Calculations on ScPb2TaO6 (Pmm2) (+2% biaxial strain parallel to (001)) with PBEsol yield an average electron effective mass of 0.31 mₑ.
With r2SCAN, we obtain for spinel germanium(IV) nitride (6 GPa) an average electron effective mass of 0.37 mₑ.
Calculations on SnPbTi2O6 (P4mm) with PBEsol (remark: doubtful) yield an average electron effective mass of 1.06 mₑ.
Calculations on Ge2SnN4 (R3m) with rev-vdW-DF2 yield an average electron effective mass of 0.15 mₑ.